Computed values

At the r2SCAN+rVV10 level, TiAl(101) deposited on polar orthorhombic hafnia-type HfO2(210) (remark: this method failed a lab check: a work of adhesion's change between two substrates) shows a separation work of 1.96 J/m^2, an adhesion energy Wad (capped at twice the metal's surface energy) of 1.96 J/m^2 and a contact angle (CA) of 92.4 °.